Compound & Symmetry & Functional & Atomic volume [Å3/atom] \\
\hline
HfO$_{8}$Zr$_{3}$ & C2/c, no. 15 & MACE-MPA-0 (machine-learned potential) & 11.7 \\